DFT results

Task: estimate the r2SCAN+rVV10 result for a free-standing θ-Al2O3(100) slab (C2/m) with 6 cation layers (11.8 x 2.9 x 5.6 Å reference cell for hkl, uncovered surfaces) (remark: not checked against measurements).
Answer: surface stress f along the 2.90 Å cell axis (f > 0 for tension) 4.02 N/m, surface stress σs perpendicular to the 2.90 Å cell vector (negative if compressive) 2.00 N/m and absolute off-diagonal component of the surface stress tensor, with one axis along the 2.90 Å cell edge 0.00 N/m